1. amorphous HfO2 with 6.7 OH per nm², carrying the product of Ru(tmm)(CO)3 → Ru(tmm)(CO)2* + CO, H2 adsorbed, 1.19 nm² cell, gas at 10 Pa: transition-state theory on HSE06-D3(BJ)//r2SCAN+rVV10 (remark: not checked against measurements; one patch of a glass that a learned potential made) base-10 logarithm of the equilibrium fractional coverage of the intact adsorbate at 250 °C, without reactions -7.1
2. clean TiN(100), bis(N,N'-diisopropylacetamidinato)manganese adsorbed on a full inhibitor layer of aniline (bound by aniline → C6H6N* + ½ H2; 4.5 per nm²), less one molecule per cell,, 1.78 nm² cell, gas at 10 Pa: transition-state theory on rev-vdW-DF2//r2SCAN+rVV10 (remark: not checked against measurements; with estimated vibrations) base-10 logarithm of the equilibrium fractional coverage of the intact adsorbate at 250 °C, without reactions -10.2
3. clean (110) facet of W, tetrakis(dimethylamido)hafnium adsorbed on a full inhibitor layer of octylphosphonic acid (bound by OctPO3H2 → PC8H18O3* + ½ H2; 5.4 per nm²), 1.48 nm² cell, gas at 10 Pa: transition-state theory on r2SCAN+rVV10 (remark: not checked against measurements; with estimated vibrations) base-10 logarithm of the equilibrium fractional coverage of the intact adsorbate at 250 °C, without reactions -10.3
4. clean (100) facet of Cu, HfCl4 adsorbed on a full inhibitor layer of butanethiol (bound by BuSH → C4H9S* + ½ H2; 5.9 per nm²), less one molecule per cell,, 1.01 nm² cell, gas at 10 Pa: transition-state theory on rev-vdW-DF2//r2SCAN+rVV10 (remark: not checked against measurements; the adsorbed precursor has a lower state, perhaps behind a barrier; the reference layer relaxed to a lower form; with estimated vibrations) base-10 logarithm of the equilibrium fractional coverage of the intact adsorbate at 250 °C, without reactions -9.7
5. OH-terminated α-cristobalite SiO2(101) (single silanols, 4.9 OH/nm²), Mo(CO)6 adsorbed, 1.63 nm² cell, gas at 10 Pa: transition-state theory on rev-vdW-DF2//r2SCAN+rVV10 (remark: not checked against measurements) base-10 logarithm of the equilibrium fractional coverage of the intact adsorbate at 250 °C, without reactions -9.5
6. O-precovered Mo(110) (θ = 0.5 ML, threefold hollows, 2×1 structure), MoCl5 adsorbed on a full inhibitor layer of aniline (bound by aniline → C6H6N* + ½ H2; 3.9 per nm²), less one molecule per cell,, 1.82 nm² cell, gas at 10 Pa: transition-state theory on optB88-vdW//r2SCAN+rVV10 (remark: not checked against measurements; the adsorbed precursor is ionized, so this holds only at about one per cell; with estimated vibrations) base-10 logarithm of the equilibrium fractional coverage of the intact adsorbate at 400 °C, without reactions -4.0
7. amorphous WO3 with 4.1 OH per nm² (a model of tungsten's native oxide), tetrakis(dimethylamido)hafnium adsorbed on a full inhibitor layer of butylphosphonic acid (bound by BuPO3H2 + OH* → PC4H10O3* + H2O; 1.4 per nm²), less one molecule per cell,, 1.46 nm² cell, gas at 10 Pa: transition-state theory on optB88-vdW//r2SCAN+rVV10 (remark: not checked against measurements; one patch of a glass that a learned potential made; with estimated vibrations) base-10 logarithm of the equilibrium fractional coverage of the intact adsorbate at 250 °C, without reactions -4.6
8. amorphous Si3N4 with 4.3×10¹⁴ cm⁻² NH2 and 4.3×10¹⁴ cm⁻² NH, H2O adsorbed on a full inhibitor layer of butyltrihydroxysilane (bound by Si(nBu)(OH)3 + NH2* → SiC4H11O3* + NH3; 3.4 per nm²), 1.16 nm² cell, gas at 10 Pa: transition-state theory on rev-vdW-DF2//r2SCAN+rVV10 (remark: r2SCAN+rVV10 missed its lab check on layers' densities and losses; one patch of a glass that a learned potential made; the slab has a lower form) base-10 logarithm of the equilibrium fractional coverage of the intact adsorbate at 250 °C, without reactions -7.9
9. Ru(0001) + (2×2)-O_hcp at θ = 1/4, tetrakis(dimethylamido)hafnium adsorbed on a full inhibitor layer of (dimethylamino)trimethylsilane (bound by SiMe3(NMe2) → SiC3H9* + C2H6N*; 1.1 per nm²), 1.76 nm² cell, gas at 10 Pa: transition-state theory on r2SCAN+rVV10 (remark: not checked against measurements; with estimated vibrations) base-10 logarithm of the equilibrium fractional coverage of the intact adsorbate at 250 °C, without reactions -6.2
10. a-Al2O3 with a surface OH coverage of 7.2 per nm², MoCl5 adsorbed on a full inhibitor layer of (dimethylamino)dimethyl(3,3,3-trifluoropropyl)silane (bound by SiMe2(C2H4CF3)(NMe2) + H* → SiC5H10F3* + C2H7N; 1.8 per nm²), 1.11 nm² cell, gas at 10 Pa: transition-state theory on optB88-vdW//r2SCAN+rVV10 (remark: not checked against measurements; one patch of a glass that a learned potential made; the slab has a lower form; with estimated vibrations) base-10 logarithm of the equilibrium fractional coverage of the intact adsorbate at 400 °C, without reactions -9.1
11. wurtzite CoO(0001) with 5.7 bridging OH per nm² (a model of cobalt's native oxide), carrying the product of O-H* + Mo(NMe2)4 → O-Mo(NMe2)3* + HNMe2, H2 adsorbed, 1.40 nm² cell, gas at 10 Pa: transition-state theory on r2SCAN+rVV10 (remark: not checked against measurements; the precursor's own reaction is doubtful; the reference surface relaxed to a lower form) base-10 logarithm of the equilibrium fractional coverage of the intact adsorbate at 250 °C, without reactions -8.0